{"formula": "tetragonal Li2O(001) surface", "sg": "P42/mnm", "case": "18.4 Å thin film", "xc": "SCAN", "remark": "doubtful: it includes the strain energy of another functional's geometry", "surface energy [J m-2]": 1.35}
{"formula": "rhombohedral ordered Mg0.25Cd0.25Zn0.5Te(11-20) surface", "sg": "R3m", "case": "8.8 Å thin film", "xc": "r²SCAN", "surface energy [J m-2]": 0.29}
{"formula": "CaAuBi2", "sg": "I4/mmm", "case": "(100) surface, 7.0 Å film", "xc": "PBEsol", "surface energy [J m-2]": 0.61}
{"formula": "tetragonal NbSbTi2(110) surface", "sg": "P4/mmm", "case": "4.9 Å thin film", "xc": "r2SCAN+SOC", "surface energy [J m-2]": 1.36}
{"formula": "trigonal BInP2(11-20) surface", "sg": "P3m1", "case": "9.0 Å thin film", "xc": "r²SCAN", "surface energy [J m-2]": -0.12}
{"formula": "Fe2Co", "sg": "Fmmm", "case": "(001) surface, 5.9 Å film", "xc": "PET-OMat-S (machine-learned potential)", "surface energy [J m-2]": 2.54}
{"formula": "monoclinic AgCaSr(001) surface", "sg": "C2/m", "case": "14.5 Å thin film", "xc": "PET-OMat-S (machine-learned potential)", "surface energy [J m-2]": 0.39}
{"formula": "AgCu6", "sg": "Immm", "case": "(100) surface, 6.6 Å film", "xc": "LDA", "remark": "doubtful: it includes the strain energy of another functional's geometry", "surface energy [J m-2]": 2.24}
{"formula": "Heusler InPd2Zr(110) surface", "case": "6.9 Å thin film", "xc": "LDA", "remark": "doubtful: it includes the strain energy of another functional's geometry", "surface energy [J m-2]": 1.74}
{"formula": "orthorhombic AsNi2Sn(001) surface", "sg": "Pmmn", "case": "19.5 Å thin film", "xc": "mBEEF", "remark": "doubtful: it includes the strain energy of another functional's geometry", "surface energy [J m-2]": 1.11}
{"formula": "triclinic Ag2F6GaPd(110) surface", "sg": "P-1", "case": "9.7 Å thin film", "xc": "HSE12s", "remark": "doubtful: it includes the strain energy of another functional's geometry", "surface energy [J m-2]": 0.12}
{"formula": "TlAt", "sg": "Fm-3m", "case": "(001) surface, 7.0 Å film", "xc": "HSE06", "surface energy [J m-2]": 0.05}
{"formula": "tetragonal Cu5Pd4(110) surface", "sg": "I4/mmm", "case": "5.7 Å thin film", "xc": "PBEsol", "surface energy [J m-2]": 1.83}
{"formula": "tetragonal FeIrPt6(100) surface", "sg": "I4/mmm", "case": "7.7 Å thin film", "xc": "PBEsol", "surface energy [J m-2]": 2.47}
{"formula": "monoclinic Ge3Mo2(100) surface", "sg": "C2/m", "case": "11.1 Å thin film", "xc": "HSE06", "remark": "doubtful: it includes the strain energy of another functional's geometry", "surface energy [J m-2]": 1.34}
{"formula": "Zr4In2N", "sg": "I41/amd", "case": "(001) surface, 13.8 Å film", "xc": "r2SCAN+D3(BJ)-ATM+SOC", "remark": "doubtful: it includes the strain energy of another functional's geometry", "surface energy [J m-2]": 1.35}
{"formula": "tetragonal Cu2Si2Yb(100) surface", "sg": "I4/mmm", "case": "5.9 Å thin film", "xc": "HISS", "remark": "doubtful: it includes the strain energy of another functional's geometry", "surface energy [J m-2]": 1.45}
{"formula": "Fe6Co", "sg": "I4/mmm", "case": "(101) surface, 8.3 Å film", "xc": "BEEF-vdW", "remark": "doubtful: it includes the strain energy of another functional's geometry", "surface energy [J m-2]": 2.54}
{"formula": "tetragonal CdNa2O4Ti(100) surface", "sg": "I-4", "case": "12.7 Å thin film", "xc": "PBEsol", "surface energy [J m-2]": 0.84}
{"formula": "trigonal BaCuO2(10-10) surface", "sg": "P3121", "case": "11.4 Å thin film", "xc": "PBEsol", "surface energy [J m-2]": 0.70}
{"formula": "orthorhombic Ca2CuPd2(100) surface", "sg": "Fdd2", "case": "7.2 Å thin film", "xc": "SevenNet-0 (machine-learned potential)", "surface energy [J m-2]": 0.83}
{"formula": "rhombohedral F6GeK2Mn(10-10) surface", "sg": "R-3", "case": "7.0 Å thin film", "xc": "r²SCAN", "surface energy [J m-2]": 0.11}
{"formula": "HfZr2C3", "sg": "I4/mmm", "case": "(110) surface, 9.3 Å film", "xc": "SevenNet-l3i5 (machine-learned potential)", "surface energy [J m-2]": 1.78}
{"formula": "MgFe6Ge4", "sg": "R-3m", "case": "(0001) surface, 19.5 Å film", "xc": "r²SCAN", "surface energy [J m-2]": 1.46}